Calculated properties

| Formula | Symmetry | System | Functional | Remark | Formation energy [eV] |
|---|---|---|---|---|---|
| ordered In0.5Ga0.5Se0.875Te0.125 | P1 | neutral In-site vacancy (VIn) (site 2 of 4), 32-atom cell, from the pure elements | rVV10 | - | 2.4 |
| MgSc2Au | P4/mmm | neutral Sc vacancy, 32-atom cell, from the pure elements | PET-OMat-S (machine-learned potential) | - | 1.4 |
| ordered In0.75Al0.25As0.75Sb0.25 | Pm | neutral antisite Al on the In sublattice (AlIn) (next to 4 As), 32-atom cell, from the pure elements | r²SCAN+SOC | doubtful: it includes the strain energy of another functional's geometry | -0.3 |
| barium calcium bismuth oxide (Ba2CaBiO6) | R-3 | neutral O-site vacancy (VO), 30-atom cell, from the pure elements | r2SCAN | - | -0.7 |
| Ba8AuAg3 | R-3m | neutral Ba vacancy (next to 2 Ag and 1 Au), 24-atom cell, from the pure elements | r²SCAN+D4+SOC | doubtful: it includes the strain energy of another functional's geometry | 1.7 |
| intermetallic LaRhAl11 | P-1 | neutral Al-site vacancy (VAl) (next to 9 Al, 2 La and 1 Rh), 26-atom cell, from the pure elements | MS1 | doubtful: it includes the strain energy of another functional's geometry | 0.7 |
| ordered In0.2Ga0.6Al0.2N | R3m | neutral Ga-site vacancy (VGa) (site 1 of 3), 40-atom cell, from the pure elements | PBEsol | doubtful | 7.2 |
| ordered Ga0.4Al0.6 | R-3m | neutral Al-site vacancy (VAl) (next to 9 Al and 3 Ga), 65-atom cell, Al-rich | PBEsol | doubtful | 0.5 |
| CaCo2SiGe | I4mm | neutral Ge-site vacancy (VGe), 25-atom cell, from the pure elements | r²SCAN+SOC | - | 3.5 |
| yttrium niobium nitride (YNbN2) | Pnma | neutral Nb-site vacancy (VNb), 32-atom cell, from the pure elements | r2SCAN | - | 3.2 |
| sodium barium gallium fluoride (NaBaGaF6) | P312 | neutral H interstitial defect (H_i), 27-atom cell, from the pure elements | SevenNet-0 (machine-learned potential) | - | 2.2 |
| titanium nitride (Ti3N) | R-3c | neutral Ti-site vacancy (VTi), 32-atom cell, Ti-rich | HSE06 | doubtful: it includes the strain energy of another functional's geometry | 3.9 |
| YSc5InN7 | R3m | neutral Sc vacancy (site 4 of 5), 42-atom cell, from the pure elements | r²SCAN+rVV10 | - | 10.5 |
| intermetallic NbMoPt2Al4 | Pmm2 | neutral antisite Nb on the Mo sublattice (NbMo), 32-atom cell, from the pure elements | PBEsol | doubtful: a reported test of magnetic order or of stability may not show what is said of it | -0.6 |
| ordered PtS0.2Se0.8Te | P3m1 | neutral Te-site vacancy (VTe) (site 4 of 5), 45-atom cell, from the pure elements | PET-OMat-S (machine-learned potential) | doubtful: it includes the strain energy of another functional's geometry | 1.1 |
| TaW3SSe7 | Pm | neutral native Se interstitial (Se_i), 24-atom cell, from the pure elements | r²SCAN+rVV10 | doubtful: the cells may differ in a second way, such as a distortion that only some of them made, so their differences needn't come from the stated change | 2.9 |